Computed values

compound, space group, system, functional, result
BaAu2In, R-3m, -, r2SCAN+D4, electronic density of states near the Fermi level (within about 0.4 eV) 0.517 states/eV per atom
Ti2SiGe3, C222, "neutral Si vacancy, 36-atom cell", r2SCAN+rVV10, electronic density of states near the Fermi level (within about 0.4 eV) 0.445 states/eV per atom
Pt₅Ag₃, C2/m, "Mg atom occupying an Ag lattice site (site 1 of 2), sublattice concentration 1/9", rev-vdW-DF2, electronic density of states near the Fermi level (within about 0.4 eV) 0.889 states/eV per atom
hexagonal BaFeO₃, -, -, optPBE-vdW, electronic density of states near the Fermi level (within about 0.4 eV) 0.273 states/eV per atom; degree of spin polarisation around E_F -68.34 %; largest on-site spin moment 3.502 Bohr magnetons
Hf₅GaSb₃, P6₃/mcm, "Al atom occupying a Ga lattice site, sublattice concentration 1/4", DFT-PBEsol, electronic density of states near the Fermi level (within about 0.4 eV) 0.418 states/eV per atom
tantalum diboride, P3̄m1, "Lu atom occupying a Ta lattice site, sublattice concentration 1/18", DFT-HSE06, electronic density of states near the Fermi level (within about 0.4 eV) 0.262 states/eV per atom
Ni₆TiSi₄, P6̄m2, -, r2SCAN-L, electronic density of states near the Fermi level (within about 0.4 eV) 0.535 states/eV per atom
copper aluminate spinel, -, -, MS-PBEl, electronic density of states near the Fermi level (within about 0.4 eV) 0.426 states/eV per atom; degree of spin polarisation around E_F -95.41 %; largest on-site spin moment 0.674 Bohr magnetons
Zr₃Ti₂N₅, I4/mmm, "neutral Zr-on-Ti antisite, 50-atom host supercell", HISS, electronic density of states near the Fermi level (within about 0.4 eV) 0.322 states/eV per atom
ZrTi₂TaGe₂, P4mm, -, DFT-HSE06, electronic density of states near the Fermi level (within about 0.4 eV) 0.538 states/eV per atom
Ta₄Nb₂C₃, P3m1, -, DFT-r2SCAN, electronic density of states near the Fermi level (within about 0.4 eV) 0.281 states/eV per atom
CaPd₂Zn₂, I4/mmm, -, DFT-PBEsol, electronic density of states near the Fermi level (within about 0.4 eV) 0.335 states/eV per atom